Calculated properties

At the DFT (r2SCAN) level, Al2IrO6 [P42/mnm] (element: Ir) shows an average screening-induced shift of the iridium 4f7/2 level of -0.10 eV.

At the DFT (r2SCAN) level, intermetallic Ti5Ir3 [P4/mmm] (element: Ir) shows an average screening-induced shift of the iridium 4f7/2 level of 0.03 eV.